Q: What does HSE06+D3(BJ) give for C5H4N2O3Se2 in #2 (with the lattice vectors of C5H4N2O3S2)?
A: The me* is 2.49 m₀.

Q: What does AM05 give for Pb2MoO5 in #107 (remark: doubtful)?
A: The me* is 4.61 m₀.

Task: estimate the r2SCAN+D3(BJ) result for C12H8AgN5Se3 in C2 (remark: doubtful).
Answer: me* 0.73 m₀

Task: estimate the HLE17 result for C14H8S2 in #14 (with the lattice vectors of C14H8Se2) (remark: doubtful).
Answer: me* 3.35 m₀

Q: What does r2SCAN meta-GGA give for Al4BAs5 in #119?
A: The me* is 0.25 m₀.

Task: estimate the HSE06+D3 result for C4H8N2S2 in #15.
Answer: me* 1.03 m₀

Q: What does DFT (PBEsol) give for ordered Rb0.5K0.5P3 in #97 (remark: doubtful)?
A: The me* is 0.68 m₀.

Q: What does vdW-DF-C09 give for LaPtSbO6 in P312 (remark: doubtful)?
A: The me* is 1.52 m₀.